Simulation summary

## Zr<sub>3</sub>Te<sub>2</sub>Se [R32, rhombohedral]
PET-OMat-S (machine-learned potential) results
C44: 103.2 GPa
isotropic Poisson ratio (VRH): 0.231
speed of sound (longitudinal, polycrystalline): 5.210 km/s
polycrystalline shear wave velocity: 3.080 km/s
elastic Debye temperature θ<sub>D</sub>: 357.4 K

## intermetallic Nb<sub>3</sub>V [Cmcm, orthorhombic]
PET-OMat-S (machine-learned potential) results
cell volume per atom: 17.2 Å^3/atom

## Ba2CuCd4Al3 [P-4m2]
r²SCAN results
cell volume per atom: 25.4 Å^3/atom

## Ba2Cu2Cd2Te5 [P1], at 1 GPa
r²SCAN results
electron effective mass m*: 0.37 m₀

## C18H10Cl2O2Te2 [P21/c]
HSE06+D3 results
avg. NN distance at the Te site (2 neighbors): 2.083 Å

## barium vanadium oxide BaV<sub>4</sub>O<sub>6</sub> [P4/mmm, tetragonal]
GGA-PBEsol results
average DOS within approximately ±0.4 eV of the Fermi level: 0.421 states/eV per atom

## Y2InGaAl3N7 [Cm, no. 8]
GW (G₀W₀@r2SCAN) results
calculated smallest direct gap: 2.996 eV

## copper thiophosphate [P-43m, cubic]
PET-OMAD-S (machine-learned potential) results
formation energy from the elements: -0.31 eV per atom

## NiPtSi4 [P21212]
r²SCAN results
average DOS within approximately ±0.4 eV of the Fermi level: 0.328 states/eV per atom
VRH shear modulus G: 71.29 GPa
E<sub>Hill</sub>: 185.1 GPa
isotropic Poisson ratio (VRH): 0.298
speed of sound (longitudinal, polycrystalline): 6.023 km/s
polycrystalline shear wave velocity: 3.231 km/s

## magnesium titanium chloride MgTiCl<sub>6</sub> [R-3, rhombohedral]
HSE results
formation energy from the elements: -1.73 eV per atom

## Mn<sub>4</sub>FeRu<sub>3</sub>Ni<sub>4</sub>In<sub>4</sub> [P-43m, cubic]
MACE-MPA-0 (machine-learned potential) results
formation energy from the elements: 0.04 eV per atom

## Zr<sub>4</sub>S<sub>2</sub>Se<sub>5</sub>Te [P3m1, trigonal]
rev-vdW-DF2 results
average DOS within approximately ±0.4 eV of the Fermi level: 0.221 states/eV per atom

## Sc4IrCu2Zn [R-3m]
HSE results
average DOS within approximately ±0.2 eV of the Fermi level: 0.537 states/eV per atom

## intermetallic FePd<sub>9</sub>Zn<sub>2</sub> [P4/mmm, tetragonal]
PET-OMat-S (machine-learned potential) results
formation energy from the elements: -0.25 eV per atom

## intermetallic MnNiZn<sub>4</sub>Cd<sub>2</sub> [P4/mmm, tetragonal]
WC results
average DOS within approximately ±0.2 eV of the Fermi level: 0.393 states/eV per atom
spin polarisation near the Fermi level: -13.10 %
highest spin magnetic moment among all atomic sites: 3.234 Bohr magnetons

## intermetallic PdIr<sub>6</sub>Sn<sub>4</sub> [P3m1, trigonal]
PET-OMat-S (machine-learned potential) results
formation energy from the elements: 0.02 eV per atom

## intermetallic TiTa<sub>2</sub>Mo<sub>5</sub> [I4/mmm, tetragonal], uniaxially strained by +1.6% along [110]
MN15-L results
average DOS within approximately ±0.2 eV of the Fermi level: 0.739 states/eV per atom

## Mg<sub>3</sub>SnSe<sub>2</sub>Te<sub>2</sub> [R3m, rhombohedral], under biaxial strain of +2.4% in the (11-20) plane
GGA-PBEsol results
directionally averaged hole effective mass (harmonic mean): 0.489 m₀
elastic strain energy: 8.413 meV per atom
average in-plane stress (tensile positive): 2.224 GPa

## calcium cobalt oxide Ca<sub>3</sub>CoO [Pm-3m, cubic], 120-degree spiral spin configuration
HISS results
highest spin magnetic moment among all atomic sites: 2.077 Bohr magnetons

## TaW<sub>3</sub>S<sub>5</sub>Te<sub>3</sub> [P3m1, trigonal], under biaxial strain of -0.75% in the (0001) plane
r2SCAN+D3(BJ) results
strain along the (0001) plane normal: 0.287 %

## platinum nickel germanide Pt<sub>2</sub>Ni<sub>3</sub>Ge<sub>4</sub> [P3m1, trigonal]
HSE results
calculated band gap: 0.00 eV

## PdGeS<sub>2</sub>Se [C2/m, monoclinic], (010) in-plane biaxial strain of +1.5%, no out-of-plane cell relaxation
HSE results
calculated band gap: 2.14 eV

## anticotunnite lithium oxide, ε = +1.5% along [001], all other strain components zero
r²SCAN results
remark: doubtful
directionally averaged hole effective mass (harmonic mean): 1.575 m₀

## HfSiO4 [Cmmm]
mBJ results
calculated smallest direct gap: 3.609 eV

## sodium calcium phosphide NaCaP [F-43m, cubic]
LDA results
cell volume per atom: 24.2 Å^3/atom

## Ca3VN3 [Cmcm]
HSE results
calculated band gap: 1.95 eV

## rhombohedral LaRbSe2 [R-3m], keeping the RbLaS2 lattice
GGA-PBEsol results
electron effective mass m*: 0.50 m₀

## Y<sub>2</sub>Ga<sub>4</sub>ScAlN<sub>8</sub> [Amm2, orthorhombic], uniaxially strained by -2% along [001]
PET-OMAD-S (machine-learned potential) results
cell volume per atom: 12.9 Å^3/atom

## sodium aurate [Cmcm, orthorhombic], uniaxially strained by +3% along [010]
GGA-PBEsol results
elastic strain energy: 3.873 meV per atom
axial stress under uniaxial loading (tensile positive): 2.902 GPa

## scandium uranium copper silicide ScU<sub>3</sub>Cu<sub>8</sub>Si<sub>8</sub> [I4mm, tetragonal]
r²SCAN results
remark: doubtful
cell volume per atom: 15.6 Å^3/atom

## intermetallic Na<sub>2</sub>Hg<sub>2</sub>CaBi<sub>2</sub> [R-3m, rhombohedral], under biaxial strain of +2% in the (0001) plane
r²SCAN results
cell volume per atom: 30.8 Å^3/atom

## sodium gallium tungsten oxide NaGaW<sub>2</sub>O<sub>8</sub> [P-3m1, trigonal]
GGA-PBEsol results
calculated smallest direct gap: 4.517 eV